Computed values

compound, space group, case, functional, remark, result
"breaking of the Si-O bond in a cluster model of SiO2, Si(OH)2F-OSi(OH)3, on reaction with H3PO4 in the aqueous phase", -, "3 additional explicit H₂O, etchant at 1 mol L⁻¹, associative reaction path", PBE0-D3(BJ)/SMD//B3LYP-D4, this method missed its lab check, "Gibbs free energy of the reactant complex relative to the separated reactants at 25 °C 1.8 kJ/mol; ΔG_TS1 relative to the sum of the isolated reactants (Si–O bond making, T = 25 °C) 31.0 kJ/mol; relative free energy ΔG of the adduct IM1 at 25 °C (separated reactants taken as zero) 22.0 kJ/mol; ΔG‡(TS2, H transfer) measured from the separated reactants at 25 °C 47.8 kJ/mol; Gibbs free energy of the second intermediate (adduct) relative to the separated reactants at 25 °C 46.1 kJ/mol; Gibbs free energy of TS3 (Si-O bond cleavage) relative to the separated reactants at 25 °C 52.1 kJ/mol"
ZnInGaO4, R3m, "Cr on Ga's site, ordered model, charge +1, 2 unpaired electrons, no free-carrier scattering, 1e20 defects/cm³, averaged over directions", HSE06 (partly with r2SCAN force constants) + T-matrix and Boltzmann transport, "the same calculation in r2SCAN missed its lab check on dopants that give free carriers; the defect's scattering is probably a little low; leaves out scattering by the defect's spin or reorientation; the real, disordered material conducts heat much less well", lattice thermal conductivity κL at room temperature for a boundary mean free path of 20 nm 5.61 W/m·K; lattice thermal conductivity κL at room temperature for a boundary mean free path of 100 nm 10.2 W/m·K; lattice thermal conductivity κL at room temperature for a boundary mean free path of 1000 nm 17.4 W/m·K
β-Si3N4(0001) with 6.0 NH2 and 6.0 NH per nm², -, "band of the antisymmetric N-H stretch of weakly hydrogen-bonded NH2 bonded to Si (2 modes per cell) at the reacting site before the step N-H* + SiMe3Cl → N-SiMe3* + HCl, 1.5 nm² cell", DFT (PBEsol), -, mean internuclear distance r of the bonds taking part in the stretch 1.023 Å
α-quartz SiO2, P3221, "(Mg_Si + N_O) complex, charge +1, spin 1, about C1 symmetry, nucleus: O with 2 Si at 1.60 to 1.64 Å, 2.82 Å from the atom with the most spin", DD-PBE0 on HSE06 geometries, -, isotropic ¹⁷O hyperfine constant A_iso -3.27 MHz; ¹⁷O axial hyperfine parameter b with A∥ = a + 2b -0.76 MHz; eQV_zz/h at the ¹⁷O nucleus -6.30 MHz; net unpaired spin inside the atomic Voronoi polyhedron 0.007 electrons